## CrSI (Pmmn)
r2SCAN+rVV10 results
density: 4.56 g/cm³
energy above competing phases: 11 meV/atom
cohesive energy: 3.62 eV/atom

## LiMo₃AsS₅ (Cmc2₁)
DFT (r2SCAN) results
formation energy: -0.92 eV/atom

## Pb₃WO₆ (P1)
DFT (r2SCAN) results
volume: 16.0 Å³/atom

## SrGa₂ (strontium digallide) (P6/mmm)
DFT-PBE results
net magnetic moment: 0.00 μB/atom

## Si (silicon) (P2₁/m)
DFT (r2SCAN) results
shear modulus: 57.9 GPa
Young's modulus: 143 GPa
lab value: Si (Fd-3m): shear modulus 65.97 GPa (298 K), Young's modulus 160 GPa (300 K, nominal value)

## K₂PdF₄ (potassium tetrafluoropalladate(II)) (P4/mmm)
PBEsol's bands and phonons, by Fröhlich's formula results
Fröhlich coupling α of the more strongly coupled carrier: 8.4

## Th₈UP (I4/mmm)
DFT (r2SCAN) results
formation energy: -0.08 eV/atom

## La₄Fe₃O₁₂ (C2)
r2SCAN+U results
formation energy: -2.56 eV/atom

## CuMgF₄ (P2₁/c)
DFT (r2SCAN) results
theoretical least direct gap: 1.42 eV

## chalcopyrite copper indium diselenide (I4̄2d)
HSEsol results
formation energy: -0.59 eV/atom
lab value: formation enthalpy -200 kJ/mol

## CsAc₂CuSe₄ (Cmcm), compare: mixture
LDA against the same mixture results
energy in LDA above the mixture of its competing phases: 20 meV per atom

## V(OH)F (Pmn2₁)
DFT (r2SCAN) results
net magnetic moment: 0.00 μB/atom

## CaMg₂Si₂ (P4/mmm), nonmagnetic calculation
DFT (r2SCAN) results
formation energy: -0.32 eV/atom

## ScPtGa (Pnma)
DFT (r2SCAN) results
net magnetic moment: 0.00 μB/atom

## LaN₂ (P4₂/mnm)
DFT-PBE results
density: 5.88 g/cm³
energy above competing phases: -13 meV/atom
cohesive energy: 5.80 eV/atom
states at Fermi level: 0.50 per eV per atom

## RbB₆ (rubidium hexaboride) (Pm3̄m)
DFT (r2SCAN) results
bulk modulus: 138 GPa

## U₂CoOs (C2), nonmagnetic calculation
DFT (r2SCAN) results
density: 18.04 g/cm³
cohesive energy: 6.05 eV/atom
states at Fermi level: 0.93 per eV per atom

## NaN₃ (sodium azide) (I4/mcm)
r2SCAN+rVV10 results
formation energy: -0.16 eV/atom
lab value: NaN3 (R-3m): formation enthalpy 22 kJ/mol (298 K)

## Na₂GeO₃ (sodium germanate) (Cmc2₁)
r2SCANh results
theoretical least direct gap: 4.97 eV
density: 3.38 g/cm³
lab value: density 3.31 g/cm³ (295 K)

## VRe₂ (I4/mmm)
DFT (r2SCAN) results
shear modulus: 163 GPa
Young's modulus: 420 GPa

## BeV2O6 (P-1)
r2SCAN+U results
density: 1.80 g/cm³
energy above competing phases: 12 meV/atom

## NiTe₂ (nickel ditelluride) (R3̄m)
DFT (r2SCAN) results
mismatch between the filled Ni d states and copper's: 0.37 eV

## Th₂ONTe₂ (Immm)
DFT (r2SCAN) results
theoretical band gap: 0.29 eV

## ordered Cs₀.₇₅Rb₀.₂₅I (Pm3̄m)
r2SCAN+rVV10 results
bulk modulus: 11 GPa